Calculated properties

When an interstitial H atom near the interface of a GeO2 layer on Ge(001) (amorphous GeO2 layer, 1.7 Å away from interface 1, bonded to 1 oxygen when the charge is +1 and to 1 hydrogen when it is -1) is calculated with TASK (remark: one site in one model; a metastable level in HSE06; the H stays a proton, with its electrons on the stack's own atoms; the same calculation in HSE06 missed its lab check), the transition level above valence band of Ge (+1/0) is 0.58 eV.